MoZnO4 (space group C2/m, #12), N substitutional on O (site 3 of 5), 1/16 substitution / DFT-HSE06 / substitution energy E_sub 4.70 eV
Al4Ni3Co (space group C2/m, #12), Cu substitutional on Co, 1/4 substitution / DFT-r2SCAN (remark: doubtful) / substitution energy E_sub 0.67 eV
Au5Pd5Sr2 (space group Pmmm, #47), Na substitutional on Sr (next to 6 Au and 12 Pd), 1/4 substitution / WC (remark: doubtful: it includes the strain energy of another functional's geometry) / substitution energy E_sub 2.43 eV
Ti5Se4 (space group I4/m, #87), Te substitutional on Se, 1/12 substitution / DFT-HSE06 / substitution energy E_sub 1.02 eV
Ba3Hf2ZrO9 (space group P-3m1), S substituting for O (next to 1 Hf and 1 Zr), 1 in 18 / vdW-DF2 (remark: doubtful: it includes the strain energy of another functional's geometry) / substitution energy E_sub 3.86 eV
rock salt MgSe, Bi substitutional on Mg, 1/16 substitution / DFT-r2SCAN / substitution energy E_sub 4.41 eV
CrNb2TaN2 (space group P4/nmm, #129), Ni substitutional on Cr, 1/8 substitution / DFT-PBEsol / substitution energy E_sub 0.94 eV
MoTiSSe3 (space group P-6m2, #187), vanadium substitutional on Ti, 1/6 substitution / PET-OMat-S (machine-learned potential) (remark: doubtful: it includes the strain energy of another functional's geometry) / substitution energy E_sub 0.93 eV
CuLi5O4 (space group C2/m, #12), Ag substitutional on Cu, 1/7 substitution / PET-OMat-S (machine-learned potential) / substitution energy E_sub 1.03 eV
h-GaTe, Pd substitutional on Ga, 1/16 substitution / r2SCAN+D3(BJ) (remark: doubtful: it includes the strain energy of another functional's geometry) / substitution energy E_sub 1.26 eV
Ag3PS4 (space group Pmn21, #31), Bi substitutional on P, 1/4 substitution / DFT (LDA) (remark: doubtful: it includes the strain energy of another functional's geometry) / substitution energy E_sub 1.92 eV
Cu4O3 (space group I41/amd, #141), P substitutional on O (site 1 of 2), 1/12 substitution / r2SCAN+D3(BJ)-ATM / substitution energy E_sub 3.46 eV
Sc5InAl2 (space group I4/mcm), Lu substituting for Sc (6-fold site), 1 in 20 / r2SCAN+SOC (remark: doubtful: it includes the strain energy of another functional's geometry) / substitution energy E_sub 0.17 eV
Au2Mg2Ca (space group I4/mmm, #139), Li substitutional on Mg, 1/10 substitution / PET-OMat-S (machine-learned potential) / substitution energy E_sub 0.05 eV
SnZr3N (space group Cmcm, #63), Ge substitutional on Sn, 1/6 substitution / optB88-vdW (remark: doubtful: it includes the strain energy of another functional's geometry) / substitution energy E_sub -0.52 eV
Zn2Sn2PSb3 (space group C2), In substituting for Zn, 1 in 8 / DFT-PBEsol (remark: doubtful) / substitution energy E_sub 0.35 eV
AlGa2InIrCa (space group Pmma, #51), Na substitutional on Ca, 1/4 substitution / DFT-r2SCAN / substitution energy E_sub 1.34 eV
BiSrNO5 (space group P1, #1), Sn substitutional on Bi, 1/4 substitution / PBEsol+D3(BJ) (remark: doubtful: it includes the strain energy of another functional's geometry) / substitution energy E_sub 0.22 eV
CuSbS (space group Pnma, #62), Nb substitutional on Sb, 1/8 substitution / DFT-r2SCAN (remark: doubtful) / substitution energy E_sub 1.01 eV
InPt4Hf (space group P21/m, #11), Ir substitutional on Pt (next to 3 Hf, 1 In and 8 Pt), 1/16 substitution / DFT-PBEsol / substitution energy E_sub 0.78 eV
Ti5Ge2Si (space group Fmmm, #69), As substitutional on Si, 1/4 substitution / DFT-HSE06 / substitution energy E_sub -0.95 eV
Al3Cu2 (space group P-3m1, #164), Ga substitutional on Cu, 1/12 substitution / PET-MAD-S 1.6 (machine-learned potential) / substitution energy E_sub 1.51 eV
GaInNAs (space group Pmc21, #26), Si substitutional on N, 1/8 substitution / DFT-PBEsol / substitution energy E_sub 1.75 eV
BiIn2Ni2 (space group P3m1, #156), Ag substitutional on Bi, 1/6 substitution / PET-OMat-S (machine-learned potential) / substitution energy E_sub -0.56 eV
cubic Laves phase LaAl2 (space group Fd-3m), Cd substituting for Al, 1 in 32 / r2SCAN-L (remark: doubtful: it includes the strain energy of another functional's geometry) / substitution energy E_sub 0.44 eV
Zn3MgSi2O8 (space group Imm2, #44), Al substitutional on Mg, 1/4 substitution / r2SCAN+D3(BJ) / substitution energy E_sub 1.90 eV
Ti2InN (space group P63/mmc), Pd substituting for Ti, 1 in 16 / DFT-r2SCAN / substitution energy E_sub 2.12 eV
hexagonal GaInO3, Hg substitutional on In, 1/8 substitution / r2SCAN+D3(BJ) / substitution energy E_sub 5.21 eV
FeCrAs (space group P-62m, #189), W substitutional on Cr, 1/9 substitution / DFT-PBEsol (remark: not the ground state) / substitution energy E_sub 0.25 eV
Pd3Mg4 (space group R-3, #148), Li substitutional on Pd, 1/12 substitution / r2SCAN+rVV10+SOC (remark: doubtful: it includes the strain energy of another functional's geometry) / substitution energy E_sub 1.13 eV
Zn8S3Se4Te (space group P3m1), In substituting for Zn (site 2 of 8), 1 in 24 / DFT-r2SCAN / substitution energy E_sub 1.82 eV
In2Ag2MgBa (space group C2/m, #12), Rb substitutional on Ba, 1/4 substitution / PET-OMAD-S (machine-learned potential) / substitution energy E_sub 1.29 eV